First-principles data

Crystal  Space group  Case  Method  Result  expt.
SrAlO3  Pm-3m  +1.5% shear strain between [110] and [001]  r2SCAN meta-GGA  D(E) averaged from about 0.2 eV below to about 0.2 eV above EF 0.741 states/eV per atom; E_strain 0.583 meV atom⁻¹; shear stress 1.167 GPa  -
AlGa4N5  I-4m2  -  GFN1-xTB (tight binding)  volume per atom 12.8 Å³ per atom  -
La2Ag2SbP  P-6m2  -  PET-OMat-S (machine-learned potential)  volume per atom 24.8 Å³ per atom  -
CdMgSb4Sn2  I-4  -  r2SCAN meta-GGA  ρ_calc 5.127 g/cm3; mean NN distance 2.825 angstrom; lattice parameter a 6.565 angstrom; c lattice constant 12.94 angstrom; mean distance between the antimony site and the 4 closest atoms 2.829 angstrom  -
YCuIn3  Fmm2  -  DFT (PBEsol)  D(E) averaged from about 0.4 eV below to about 0.4 eV above EF 0.276 states/eV per atom; largest normal-mode wavenumber at the simulation cell's Brillouin-zone center 252.1 cm-1  -
NaBeSb  P-6m2  -  DFT (PBEsol)  C44 5.21 GPa; ν_VRH 0.274  -
AlPd3  Pm-3m  using the Pd3In cell parameters  DFT-LDA  D(E) averaged from about 0.2 eV below to about 0.2 eV above EF 0.860 states/eV per atom; mean carrier speed at the Fermi energy 3.307 10⁵ m/s  -
LiCN  R3m  -  DFT (PBEsol)  ρ_calc 1.301 g/cm3; mean NN distance 1.494 angstrom; lattice parameter a 3.480 angstrom; c lattice constant 12.04 angstrom; mean distance between the lithium site and the 6 closest atoms 2.339 angstrom  LiCN (orthorhombic, Pnma): density = 1.0755 g/cm³